Zn_1 on Pd(111) | RPBE (remark: the same calculation in r2SCAN+rVV10 missed its lab check on barriers; the slab's magnetism may be an artefact) | lowest hopping diffusion barrier 0.107 eV
single nitrogen adatom on a bare TiC(100) surface | r2SCAN+rVV10 (remark: this method missed its lab check on barriers) | lowest hopping diffusion barrier 0.784 eV